crystal	space group	case	theory	remark	result
α-quartz SiO2	P3221	F on O's site next to Ge on Si's site, in its lowest form at each charge	hybrid DFT (HSE06)	its two charges lie on unlike sites or axes; not checked against measurements	trap level E_t − E_v (0/−) 4.78 eV; rate of change with pressure of E_T − E_V for the (0/-1) level -113 meV/GPa; pressure derivative of the (0/-1) level depth below the conduction-band minimum 218 meV/GPa
baddeleyite-type hafnium dioxide	-	Si substitutional on Hf paired with an O-site vacancy, 3-fold Hf-coordinated O site, mean distance 2.08 Å, total magnetic moment 0 μB for q = -2 and 1 μB for q = -3, metastable configuration for q = -3	DFT (r2SCAN)	it has rearranged away from the named sites; one charge is never the lowest (negative U); this method missed its lab check	trap level E_t − E_v (2−/3−) 4.58 eV; trap depth E_c − E_t (2−/3−) 0.00 eV
InGaZnO4	P2/m	Hf on In's site next to interstitial F, with its cations ordered, on the In site with 6 O neighbours at a mean 2.19 Å, net spin 1 μB at charge +1 and 0 μB at charge 0, in a metastable form at charge 0	HISS	this method missed its lab check	trap level E_t − E_v (+/0) 1.88 eV; trap depth E_c − E_t (+/0) 2.17 eV
beta-gallia	-	N substitutional on O paired with a Ga-site vacancy, 4 O around the Ga site (mean 1.84 Å) and 3 Ga around the O site (mean 1.91 Å), M = 1 μ_B for charge +3, 0 μ_B for charge +2, charge +2 in its metastable form	DD-r2SCAN	one charge is never the lowest (negative U); the same atoms are lower as another defect; it has rearranged away from the named sites	trap level E_t − E_v (3+/2+) 2.58 eV; trap depth E_c − E_t (3+/2+) 2.96 eV
sapphire (aluminium oxide)	-	interstitial Ir atom, most favourable atomic arrangement for each defect charge	DD-r2SCAN	not checked against measurements	trap level E_t − E_v (2+/+) 5.81 eV; rate of change with pressure of E_T − E_V for the (+2/+1) level 7 meV/GPa; pressure derivative of the (+2/+1) level depth below the conduction-band minimum 43 meV/GPa
4H-carborundum	-	B substitutional on C paired with a Sc substitutional on Si, most favourable atomic arrangement for each defect charge	DD-r2SCAN	not checked against measurements	trap level E_t − E_v (0/−) 1.37 eV; rate of change with pressure of E_T − E_V for the (0/-1) level 12 meV/GPa; pressure derivative of the (0/-1) level depth below the conduction-band minimum -9 meV/GPa
gallium(III) nitride (GaN)	-	Cd substitutional on Ga paired with a Zn substitutional on Ga, most favourable atomic arrangement for each defect charge	DD-r2SCAN	the pair may not be bound; its two charges lie on unlike sites or axes; not checked against measurements	trap level E_t − E_v (−/2−) 1.56 eV; rate of change with pressure of E_T − E_V for the (-1/-2) level 6 meV/GPa; pressure derivative of the (-1/-2) level depth below the conduction-band minimum 32 meV/GPa
HfZrO4	Pc	N on O's site, on the O site with 2 Hf + 1 Zr neighbours at a mean 2.11 Å, net spin 1 μB at charge +2 and 0 μB at charge +1, in a metastable form at charge +1	hybrid DFT (HSE06)	-	trap level E_t − E_v (2+/+) 2.17 eV; trap depth E_c − E_t (2+/+) 3.45 eV
monoclinic zirconium oxide	-	Al substitutional on Zr paired with a Ga substitutional on Zr, most favourable atomic arrangement for each defect charge	hybrid DFT (HSE06)	its two charges lie on unlike sites or axes; not checked against measurements	trap level E_t − E_v (0/2−) 1.67 eV; rate of change with pressure of E_T − E_V for the (0/-2) level -2 meV/GPa; pressure derivative of the (0/-2) level depth below the conduction-band minimum -1 meV/GPa
diamond cubic Si	Fd-3m	N on Si's site next to interstitial Ni, net spin 1 μB at charge 0 and 0 μB at charge -1	hybrid DFT (HSE06)	-	trap level E_t − E_v (0/−) 0.49 eV; trap depth E_c − E_t (0/−) 0.65 eV
β-trisilicon tetranitride	P6_3/m, hexagonal	Al substitutional on Si paired with a N-site vacancy, N site with Si coordination number 3 and average bond distance 1.73 Å, supercell moment 1 μB for charge +1, 0 μB for charge 0	hybrid DFT (HSE06)	one charge is never the lowest (negative U)	trap level E_t − E_v (+/0) 0.49 eV; trap depth E_c − E_t (+/0) 5.28 eV
hafnium orthosilicate (HfSiO4)	I4_1/amd, tetragonal	P substitutional on Si paired with Si on the Hf site, most favourable atomic arrangement for each defect charge	hybrid DFT (HSE06)	its two charges lie on unlike sites or axes; not checked against measurements	trap level E_t − E_v (0/−) 5.11 eV; rate of change with pressure of E_T − E_V for the (0/-1) level 55 meV/GPa; pressure derivative of the (0/-1) level depth below the conduction-band minimum -30 meV/GPa
indium(III) nitride (InN)	-	Pb substitutional on In	r2SCAN with HSE06 band edges + a hydrogenic model with r2SCAN's band mass	an unsure finite-size correction; spin-orbit coupling matters here, and is left out; this method missed its lab check	trap level E_t − E_v (+/0) 0.67 eV; trap depth E_c − E_t (+/0) 0.01 eV
ordered In0.25Al0.75As	P-43m, cubic	Br substitutional on As, ordered phase of the alloy	r2SCAN with HSE06 band edges	-	trap level E_t − E_v (2+/0) 1.49 eV; trap depth E_c − E_t (2+/0) 0.66 eV
Al7BN8	Cm, monoclinic	Fe substitutional on Al, ordered-alloy cell, site 4b, N coordination number 4, mean interatomic distance to these N atoms 1.90 Å	DD-RSH-CAM	less sure for a partly filled d or f shell; this method missed its lab check	trap level E_t − E_v (2+/0) 0.66 eV; trap depth E_c − E_t (2+/0) 5.23 eV; trap level E_t − E_v (0/−) 3.75 eV; trap depth E_c − E_t (0/−) 2.14 eV
2H-molybdenum(IV) selenide	P6_3/mmc, hexagonal	Pt substitutional on Mo	G0W0 from r2SCAN + r2SCAN+rVV10 relaxation energies	spin-orbit coupling matters here, and is left out; less sure for a partly filled d or f shell; a doubtful quasiparticle; not converged with the cell's size; not checked against measurements	trap level E_t − E_v (+/0) 0.25 eV
C	Fd-3m	Ge on C's site next to N on C's site, in its lowest form at each charge	hybrid DFT (HSE06)	-	trap level E_t − E_v (+/0) 3.66 eV; rate of change with pressure of E_T − E_V for the (+1/0) level 12 meV/GPa; pressure derivative of the (+1/0) level depth below the conduction-band minimum -6 meV/GPa
ordered Ga0.25Al0.75P	P-43m, cubic	interstitial Ni atom, ordered phase of the alloy	G0W0 from r2SCAN + r2SCAN relaxation energies	a lower state may be missing; less sure for a partly filled d or f shell; not converged with the cell's size; not checked against measurements	trap level E_t − E_v (+/0) 1.00 eV
rutile GeO2	P42/mnm	P on O's site	r2SCAN with HSE06 band edges	an unsure finite-size correction; the host's gap may be too narrow; this method missed its lab check	trap level E_t − E_v (7+/5+) 0.78 eV; trap depth E_c − E_t (7+/5+) 2.97 eV
ordered In0.5Al0.5P	P-4m2, tetragonal	C substitutional on P	HSE06 + a hydrogenic model with r2SCAN's band mass	not checked against measurements	trap level E_t − E_v (0/−) 0.06 eV; trap depth E_c − E_t (0/−) 2.21 eV
zirconium orthosilicate (ZrSiO4)	I4_1/amd, tetragonal	Ge substitutional on Zr	r2SCAN with HSE06 band edges	the host's gap may be too narrow	trap level E_t − E_v (0/2−) 3.87 eV; trap depth E_c − E_t (0/2−) 2.58 eV
bixbyite In2O3	Ia-3	Zn on In's site next to a vacancy of In, on the In site with 6 O neighbours at a mean 2.18 Å and the In site with 6 O neighbours at a mean 2.19 Å, net spin 2 μB at charge 0 and 1 μB at charge -1	hybrid DFT (HSE06)	-	trap level E_t − E_v (0/−) 1.67 eV; trap depth E_c − E_t (0/−) 0.93 eV
ordered Ga0.75Al0.25P	P-43m, cubic	Ba substitutional on Al, ordered phase of the alloy	r2SCAN with HSE06 band edges	this method missed its lab check	trap level E_t − E_v (+/0) 0.37 eV; trap depth E_c − E_t (+/0) 1.92 eV; trap level E_t − E_v (0/−) 1.01 eV; trap depth E_c − E_t (0/−) 1.27 eV
ordered AlSb0.75As0.25	P-43m, cubic	interstitial Zn atom, ordered phase of the alloy	G0W0 from r2SCAN + r2SCAN+rVV10 relaxation energies	a charge may not be stable; a lower state may be missing; spin-orbit coupling matters here, and is left out; not converged with the cell's size; not checked against measurements	trap level E_t − E_v (2+/+) 0.33 eV